Calculated properties

oxygen vacancy near the a-Al2O3/a-SiO2 interface (layer: amorphous SiO2, distance from interface 1: 5.9 Å, bonded atoms: 2 Si) was studied in HSE06 hybrid DFT (remark: one site in one model; one charge is only metastable; not converged with the cell's size; this method missed its lab check), where its 0/-1 trap level above the valence band edge of amorphous Al2O3 equals 5.52 eV, its E_CBM(a-Al2O3) − ε(0/-1) equals -0.09 eV, its 0/-1 trap level above the valence band edge of amorphous SiO2 equals 6.04 eV, its E_CBM(a-SiO2) − ε(0/-1) equals 1.44 eV, its -1/-2 trap level above the valence band edge of amorphous Al2O3 equals 6.08 eV and its E_CBM(a-Al2O3) − ε(-1/-2) equals -0.64 eV.